We ran rev-vdW-DF2//r2SCAN+rVV10 on the etch step (*N)2(*NH)Zr(NH2) + HF(g) + H2O(g) → (*N)2(*NH)ZrF + H2O(g) + NH3(g) (HF replacing NH2, with H2O as the proton's relay; Zr in place of the reacting Si atom; the site also has a dative bond to *NH) on NH2/NH-terminated β-Si3N4(0001) (6.0 NH2/nm², 6.0 NH/nm²) (1.50 nm² cell) (remark: not checked against measurements; a proton is already shared or passed in the adsorbed state) and found that its total adsorption energy of the two co-adsorbed reactants (negative for exothermic adsorption) is -1.45 eV. When the etch step (*O)2Si(OH)2 + HF(g) + NH3(g) → (*O)SiF(OH)2 + *OH + NH3(g) (HF breaking the Si-O back bond, with NH3 as the proton's relay) on α-quartz SiO2(0001) with 9.7 Q2 silanols (OH groups) per nm² (1.44 nm² cell) is calculated with ωB97M-V//r2SCAN+rVV10 with a CCSD(T) cluster correction (remark: not checked against measurements; a proton is already shared or passed in the adsorbed state), the total adsorption energy of both molecules before reaction, negative if bound is -1.07 eV.